{"compound": "dried amorphous SiO2, with strained, exposed Si and 1.4 free OH per nm²", "system": "N atom (in C6H16HfN2; bonded to 2 C and Hf, and to Si of the surface) of reacted Hf(NEtMe)4 (split into C6H16HfN2 (on O and Si) and 2 × C3H8N (on Si)), coverage 0.69 per nm²", "method": "HSE06 ΔSCF on r2SCAN+rVV10 geometries", "remark": "not checked against measurements; one small patch, and a learned potential made the glass; the surface is metastable, as it has a lower form; other products may be lower", "XPS chemical shift of N 1s referenced to N bonded to 2 C and one Hf in TEMAHf vapor [eV]": 1.81}
{"compound": "zinc-blende BN", "system": "interstitial B (B_i), charge -1, atom: N with 3 B at 1.32 to 1.37 Å, 1.3 Å from the defect", "method": "PBEsol ΔSCF on r2SCAN geometries", "remark": "such values missed their lab check", "N 1s XPS chemical shift relative to the defect-free host [eV]": -4.34}
{"compound": "F-terminated Si(100)-(2×1) (one F per dimer atom)", "system": "N atom (bonded to 2 C, and to Si of the surface) of intact adsorbed pyridine, coverage 0.85 per nm²", "method": "r2SCAN ΔSCF on r2SCAN+rVV10 geometries", "remark": "not checked against measurements; at best metastable, as a reacted form is lower; less sure, as electrons probably drifted into a level that the hole pulls down", "core-level N 1s binding-energy shift (relative to N bonded to 2 C in gaseous pyridine) [eV]": 2.10, "final-state (screening) part of the N 1s shift (relative to N bonded to 2 C in gaseous pyridine) [eV]": -2.19}
{"compound": "bare Ru(0001)", "system": "N atom (bonded to 2 C and Si, and to Ru of the surface; one of 2 alike) of intact adsorbed SiMe2(NMe2)2, coverage 0.99 per nm²", "method": "PBEsol ΔSCF on r2SCAN+rVV10 geometries", "remark": "not checked against measurements", "N 1s CLS (reference: N bonded to 2 C and Si in gaseous BDMADMS, adsorbate-free surface WF added) [eV]": 1.14}
{"compound": "hydroxylated α-Al2O3(0001) slab carrying 15.3 bridging OH groups per square nanometer of surface", "system": "N atom (in C6H17HfN2O; bonded to 2 C and Hf; one of 2 alike) of the adsorbed product of the step O-Hf(NEtMe)3* + H2O → O-Hf(NEtMe)2(OH)* + HNEtMe (earlier: Hf(NEtMe)4 binds at O-H and loses NEtMe as HNEtMe), coverage 0.73 per nm²", "method": "HSE06 ΔSCF on r2SCAN+rVV10 geometries", "remark": "not checked against measurements; the product may have lower forms", "XPS chemical shift of N 1s referenced to N bonded to 2 C and one Hf in TEMAHf vapor [eV]": -1.40}
{"compound": "β-Si3N4", "space_group": "P63/m", "system": "vacancy of N, charge +3, on the N site with 3 Si at 1.73 Å, atom: N with 3 Si at 1.66 to 1.77 Å, 2.8 Å from the defect", "method": "PBEsol ΔSCF on r2SCAN geometries", "remark": "such values missed their lab check", "N 1s core-level shift relative to the same site in the perfect crystal [eV]": 2.07, "ΔEB(N 1s) relative to the perfect-crystal N site average [eV]": 2.17}
{"compound": "hydroxylated m-HfO2(-111) slab with 2.3 singly coordinated and 2.3 bridge-bonded OH groups per nm² of surface", "system": "N atom (in C6H6N; bonded to H and C, and to Hf of the surface; accepting an H bond from O) of the adsorbed product of the step OH* + aniline → NHPh* + H2O, coverage 0.76 per nm²", "method": "HSE06 ΔSCF on r2SCAN+rVV10 geometries", "remark": "not checked against measurements; the product may have lower forms", "N 1s binding energy minus that of N bonded to 2 H and C in gas-phase aniline [eV]": -2.79}
{"compound": "Mo(110), with half a layer of O in threefold hollows (2×1)", "system": "N atom (in C2H6N; bonded to 2 C, and to 2 Mo of the surface) of the adsorbed product of the step Ti(NMe2)4 → Ti(NMe2)3* + NMe2*, coverage 0.89 per nm²", "method": "r2SCAN ΔSCF on r2SCAN+rVV10 geometries", "remark": "not checked against measurements; the product may have lower forms", "N 1s binding energy shift with respect to N bound to 2 C and one Ti in gas-phase TDMAT (work function of the adsorbate-free surface added) [eV]": 0.49, "initial-state part of the N 1s shift (relative to N bonded to 2 C and Ti in gaseous Ti(NMe2)4, after adding the adsorbate-free surface's work function) [eV]": 2.71, "final-state (screening) part of the N 1s shift (relative to N bonded to 2 C and Ti in gaseous Ti(NMe2)4, after adding the adsorbate-free surface's work function) [eV]": -2.22}
{"compound": "am-InGaZnO4 with a surface OH concentration of 6.9 per nm²", "system": "N atom (bonded to H and 2 C, and to Ga of the surface; donating an H bond to O) of intact adsorbed HNMe2, coverage 0.86 per nm²", "method": "PBEsol ΔSCF on r2SCAN+rVV10 geometries", "remark": "not checked against measurements; one small patch, and a learned potential made the glass; the surface is metastable, as it has a lower form", "core-level N 1s binding-energy shift (relative to N bonded to H and 2 C in gaseous HNMe2) [eV]": 0.06}
{"compound": "GaN", "system": "Be on the Ga site (Be_Ga), charge -1, atom: N with 1 Be at 1.83 Å and 3 Ga at 1.93 Å, 1.8 Å from the defect", "method": "HSE06 ΔSCF on r2SCAN geometries", "remark": "such values missed their lab check", "N 1s XPS chemical shift relative to the defect-free host [eV]": -0.84}
{"compound": "bare TiN(100)", "system": "N atom (bonded to N and O, and to Ti of the surface) of intact adsorbed N2O, coverage 0.86 per nm²", "method": "RPBE ΔSCF on r2SCAN+rVV10 geometries", "remark": "not checked against measurements; at best metastable, as a reacted form is lower", "core-level N 1s binding-energy shift (relative to N bonded to N and O in gaseous N2O, after adding the adsorbate-free surface's work function) [eV]": -8.52}
{"compound": "wurtzite AlN", "space_group": "P63mc", "system": "Cl on N's site, charge 0, atom: N with 5 Al at 1.96 to 2.06 Å, 4.2 Å from the defect", "method": "r2SCAN ΔSCF", "remark": "such values missed their lab check", "N 1s XPS chemical shift relative to the defect-free host [eV]": 0.84, "N 1s initial-state CLS vs. defect-free bulk [eV]": 0.97, "final-state relaxation contribution to the N 1s BE shift from the perfect-lattice value [eV]": -0.13}